[r²SCAN] Nb2AsP (space group No. 8), under uniaxial strain of +1.5% in the [001] direction: electronic density of states near the Fermi level (within about 0.4 eV) = 0.253 states/eV per atom, energy relative to the unstrained structure = 2.640 meV atom⁻¹, uniaxial stress (tension positive) = 3.352 GPa
[HLE17] Fe-Al-Ga compound Fe12Al3Ga (space group No. 44), nonmagnetic calculation: electronic density of states near the Fermi level (within about 0.4 eV) = 2.061 states/eV per atom
[DFT-LDA] Ta-Nb-Ru-Co compound TaNb2Ru8Co (space group No. 8), ε_biax = -1.5% in the (001) plane: electronic density of states near the Fermi level (within about 0.4 eV) = 1.121 states/eV per atom
[r²SCAN] B7N5P2 (space group R3m), -0.75% biaxial strain in the (11-20) plane: electronic density of states near the Fermi level (within about 0.4 eV) = 0.046 states/eV per atom, energy relative to the unstrained structure = 1.996 meV atom⁻¹, half-trace of the in-plane stress tensor (compression negative) = -5.584 GPa
[GGA-PBEsol] V5Rh6Ni (space group Immm), -3% uniaxial strain along [100]: electronic density of states near the Fermi level (within about 0.4 eV) = 1.007 states/eV per atom, energy relative to the unstrained structure = 6.587 meV atom⁻¹, uniaxial stress (tension positive) = -5.181 GPa
[GGA-PBEsol] Zr-Pt-Fe compound Zr5PtFe4 (space group No. 123), nonmagnetic calculation: electronic density of states near the Fermi level (within about 0.4 eV) = 0.771 states/eV per atom, E − EFM (reference started ferromagnetic) = 1.95 meV per Fe atom
[DFT-LDA] Li-Au compound Li3Au8 (space group No. 12): electronic density of states near the Fermi level (within about 0.4 eV) = 0.255 states/eV per atom
[optB88-vdW] gold tin antimonide (AuSn2Sb3) (space group No. 8), Cm ordering: electronic density of states near the Fermi level (within about 0.4 eV) = 0.274 states/eV per atom
[LAK] titanium telluride (Ti5Te8) (space group No. 12): electronic density of states near the Fermi level (within about 0.4 eV) = 0.735 states/eV per atom
[r²SCAN] Ru-Rh-Co compound Ru5RhCo10 (space group No. 21): electronic density of states near the Fermi level (within about 0.4 eV) = 1.036 states/eV per atom, spin polarization near the Fermi level = -20.15 %, maximum local spin moment = 1.905 μ_B
[MS-PBEl] Ti-Ni-Pd-Al compound Ti5Ni3Pd3Al (space group No. 44), pressure: 9 GPa: electronic density of states near the Fermi level (within about 0.4 eV) = 0.997 states/eV per atom
[r²SCAN+SOC] Y-Lu-Ru-Ni compound YLu5Ru4Ni2 (space group No. 139), pressure: 1.5 GPa: electronic density of states near the Fermi level (within about 0.4 eV) = 0.496 states/eV per atom
[r²SCAN+rVV10] Co-Cu-Ni-Al compound Co2Cu2NiAl5 (space group No. 2): electronic density of states near the Fermi level (within about 0.4 eV) = 0.436 states/eV per atom
[TM] Ta-Cu-Au-Zn compound Ta3CuAu2Zn6 (space group No. 65) (remark: doubtful: the cell isn't fully relaxed): electronic density of states near the Fermi level (within about 0.4 eV) = 0.370 states/eV per atom
[mBEEF] Zn-Ir-Al compound Zn5Ir6Al (space group No. 71): electronic density of states near the Fermi level (within about 0.4 eV) = 0.716 states/eV per atom
[r²SCAN] Si3C2Sn (space group P3m1), +1.5% biaxial strain in the (0001) plane, other dimensions held: electronic density of states near the Fermi level (within about 0.4 eV) = 0.098 states/eV per atom, energy relative to the unstrained structure = 6.537 meV atom⁻¹, half-trace of the in-plane stress tensor (compression negative) = 4.374 GPa